Computed values

single-layer Ga2O3 with an α-In2Se3-type structure, in a form with sixfold metals and the middle anion off-centre, on its own relaxed lattice
functional: DFT (LDA)
remark: not checked against measurements
energy relative to the polar form: 28.41 meV per 5-atom cell

α-In2Se3-type In2SeTe2 monolayer ordered Te-In-Se-In-Te upward, in a form with both metals fourfold, on its own relaxed lattice
functional: DFT (r2SCAN)
remark: not checked against measurements
energy relative to the polar form: 88.38 meV per 5-atom cell

monolayer α-In2Se3, at +2% biaxial strain, in a form with sixfold metals and the middle anion off-centre, on the polar form's lattice
functional: DFT-PBEsol
remark: not checked against measurements
energy relative to the polar form: 51.48 meV per 5-atom cell

single-layer α-In2Se3-structured Al2SSe2 with atomic planes S/Al/Se/Al/Se from the bottom up, the polar form is the one with its fourfold metal below, in a form with sixfold metals and the middle anion centred (AbCaB), on the polar form's lattice
functional: HSE06 on r²SCAN+rVV10 geometries
remark: not checked against measurements
energy relative to the polar form: 227.92 meV per 5-atom cell

an α-In2Se3-type monolayer of In2SSe2 (S-In-Se-In-Se from the bottom), the polar form is the one with its fourfold metal below, in a form that is polar, but stacked as AbBaC, on its own relaxed lattice
functional: DFT (LDA)
remark: not checked against measurements
energy relative to the polar form: 6.32 meV per 5-atom cell

α-In2Se3-type monolayer of AlInTe3 (Te-Al-Te-In-Te from the bottom), the polar form is the one with its fourfold metal below, in a form that is polar, but stacked as AbBaC, on the polar form's lattice
functional: r²SCAN+rVV10
remark: not checked against measurements
energy relative to the polar form: -0.99 meV per 5-atom cell